rhombohedral In2S2Se in R-3m, on the lattice of Sb2S2Se
functional: DFT (LDA)
remark: doubtful: it relaxed to a cell whose proportions differ from the given one's by over 8%
shear modulus (Hill average): 17.50 GPa
Young's modulus (Hill average): 41.33 GPa
elastic constant C11: 97.93 GPa
elastic constant C12: 28.82 GPa
elastic constant C13: 7.98 GPa
elastic constant C33: 10.45 GPa

AuAg4In in Cmmm
functional: DFT (r2SCAN)
lattice constant a: 4.104 Å
lattice constant b: 12.87 Å
lattice constant c: 4.091 Å
density: 11.42 g/cm³
mean distance to the nearest neighbour: 2.898 Å

cubic Ru3Ta in Pm-3m, on the lattice of VRu3
functional: HISS
bulk modulus: 470 GPa

rhombohedral Ga6BAs7 in R3m
functional: DFT (PBEsol)
volume: 21.4 Å³ per atom